{"compound": "Sr6Sn2ON", "space_group": "Fm-3m", "method": "r2SCAN+rVV10", "interband ε2 (3 eV)": 8.0, "interband ε2 (5 eV)": 5.5}
{"compound": "Ti4ZnC3", "space_group": "P63/mmc", "method": "r²SCAN", "interband ε2 (0.5 eV)": 52, "interband ε2 (0.75 eV)": 46, "interband ε2 (1 eV)": 42, "interband ε2 (1.25 eV)": 28, "interband ε2 (1.5 eV)": 16, "interband ε2 (2 eV)": 14}
{"compound": "CaPt3O4", "space_group": "Pm-3n", "method": "r²SCAN", "interband ε2 (3 eV)": 8.3, "interband ε2 (5 eV)": 4.2}
{"compound": "Cr3S4", "space_group": "Fd-3m", "method": "r²SCAN", "interband ε2 (0.5 eV)": 11, "interband ε2 (0.75 eV)": 2.8, "interband ε2 (1 eV)": 1.4, "interband ε2 (1.25 eV)": 3.8, "interband ε2 (1.5 eV)": 9.4, "interband ε2 (2 eV)": 8.0}
{"compound": "Ba2Au6ZnGa", "space_group": "R-3m", "method": "r²SCAN", "interband ε2 (3 eV)": 6.1, "interband ε2 (5 eV)": 4.9}
{"compound": "NbVNi6", "space_group": "Pmm2", "method": "r²SCAN", "interband ε2 (3 eV)": 25, "interband ε2 (5 eV)": 8.3}
{"compound": "Ca3Mg5Ag", "space_group": "P-62m", "method": "r²SCAN", "interband ε2 (0.5 eV)": 66, "interband ε2 (0.75 eV)": 31, "interband ε2 (1 eV)": 18, "interband ε2 (1.25 eV)": 12, "interband ε2 (1.5 eV)": 9.5, "interband ε2 (2 eV)": 8.8}
{"compound": "W2Rh9Zn", "space_group": "P4/mmm", "method": "r²SCAN", "interband ε2 (3 eV)": 26, "interband ε2 (5 eV)": 7.3}
{"compound": "Ga (gallium)", "space_group": "Cmce", "method": "r²SCAN", "interband ε2 (3 eV)": 20, "interband ε2 (5 eV)": 4.3}
{"compound": "Rh5Pt4", "space_group": "I4/mmm", "method": "r²SCAN", "interband ε2 (3 eV)": 14, "interband ε2 (5 eV)": 4.0}
{"compound": "La3Ni2Al3", "space_group": "Cmcm", "method": "r²SCAN", "interband ε2 (0.5 eV)": 88, "interband ε2 (0.75 eV)": 54, "interband ε2 (1 eV)": 40, "interband ε2 (1.25 eV)": 31, "interband ε2 (1.5 eV)": 24, "interband ε2 (2 eV)": 19}
{"compound": "Ca2MgCu3Sn4", "space_group": "P-4m2", "method": "r²SCAN", "interband ε2 (3 eV)": 16, "interband ε2 (5 eV)": 5.8}
{"compound": "ZrNbPt4", "space_group": "C2/m", "method": "r²SCAN", "interband ε2 (3 eV)": 28, "interband ε2 (5 eV)": 13}
{"compound": "TiNi5Al2", "space_group": "I4/mmm", "method": "r²SCAN", "interband ε2 (0.5 eV)": 37, "interband ε2 (0.75 eV)": 51, "interband ε2 (1 eV)": 31, "interband ε2 (1.25 eV)": 30, "interband ε2 (1.5 eV)": 49, "interband ε2 (2 eV)": 32}
{"compound": "YZr2Cu4Ge4", "space_group": "Immm", "method": "r²SCAN", "interband ε2 (0.5 eV)": 44, "interband ε2 (0.75 eV)": 26, "interband ε2 (1 eV)": 19, "interband ε2 (1.25 eV)": 18, "interband ε2 (1.5 eV)": 20, "interband ε2 (2 eV)": 22}
{"compound": "La2CoInBi", "space_group": "P4/mmm", "method": "r2SCAN+rVV10", "interband ε2 (0.5 eV)": 22, "interband ε2 (0.75 eV)": 20, "interband ε2 (1 eV)": 17, "interband ε2 (1.25 eV)": 20, "interband ε2 (1.5 eV)": 24, "interband ε2 (2 eV)": 21}
{"compound": "Nb3CrGa2C2", "space_group": "P3m1", "method": "r²SCAN", "interband ε2 (0.5 eV)": 55, "interband ε2 (0.75 eV)": 42, "interband ε2 (1 eV)": 32, "interband ε2 (1.25 eV)": 26, "interband ε2 (1.5 eV)": 22, "interband ε2 (2 eV)": 20}
{"compound": "Mg3Ir2PdIn3", "space_group": "P-62m", "method": "r²SCAN", "interband ε2 (0.5 eV)": 84, "interband ε2 (0.75 eV)": 41, "interband ε2 (1 eV)": 38, "interband ε2 (1.25 eV)": 32, "interband ε2 (1.5 eV)": 24, "interband ε2 (2 eV)": 12}
{"compound": "MgTa2Ir3", "space_group": "P4/mmm", "method": "r²SCAN", "interband ε2 (3 eV)": 21, "interband ε2 (5 eV)": 13}
{"compound": "Cu4Si", "space_group": "I4/m", "method": "r²SCAN", "interband ε2 (3 eV)": 12, "interband ε2 (5 eV)": 6.6}
{"compound": "Ni3AuP8", "space_group": "R-3", "method": "r²SCAN", "interband ε2 (0.5 eV)": 4.0, "interband ε2 (0.75 eV)": 1.4, "interband ε2 (1 eV)": 10, "interband ε2 (1.25 eV)": 18, "interband ε2 (1.5 eV)": 24, "interband ε2 (2 eV)": 25}
{"compound": "Tl2PtI5", "space_group": "Fmmm", "method": "r2SCAN+rVV10", "interband ε2 (3 eV)": 3.2, "interband ε2 (5 eV)": 4.0}
{"compound": "YNi8In3", "space_group": "R3m", "method": "r²SCAN", "interband ε2 (0.5 eV)": 118, "interband ε2 (0.75 eV)": 58, "interband ε2 (1 eV)": 57, "interband ε2 (1.25 eV)": 39, "interband ε2 (1.5 eV)": 28, "interband ε2 (2 eV)": 15}
{"compound": "Rh2PdSn", "space_group": "P4/mmm", "method": "r²SCAN", "interband ε2 (3 eV)": 17, "interband ε2 (5 eV)": 8.3}
{"compound": "La2Pt4AgAs3", "space_group": "P-4m2", "method": "r²SCAN", "interband ε2 (3 eV)": 13, "interband ε2 (5 eV)": 8.2}
{"compound": "PrRhSi2", "space_group": "Cmcm", "method": "r²SCAN", "interband ε2 (3 eV)": 11, "interband ε2 (5 eV)": 8.4}
{"compound": "NbVRh6", "space_group": "P4/mmm", "method": "r²SCAN", "interband ε2 (3 eV)": 29, "interband ε2 (5 eV)": 6.6}
{"compound": "Zr6RuZn", "space_group": "I4/mmm", "method": "r²SCAN", "interband ε2 (3 eV)": 16, "interband ε2 (5 eV)": 8.9}
{"compound": "Ag4AuGa", "space_group": "Amm2", "method": "r²SCAN", "interband ε2 (3 eV)": 4.0, "interband ε2 (5 eV)": 4.5}
{"compound": "Mn2Fe", "space_group": "P-62m", "method": "r²SCAN", "interband ε2 (3 eV)": 12, "interband ε2 (5 eV)": 7.3}
{"compound": "Rb", "space_group": "I41/amd", "method": "r²SCAN", "interband ε2 (3 eV)": 0.10, "interband ε2 (5 eV)": 0.17}
{"compound": "ScFe2Ge2", "space_group": "I4/mmm", "method": "r²SCAN", "interband ε2 (3 eV)": 11, "interband ε2 (5 eV)": 9.7}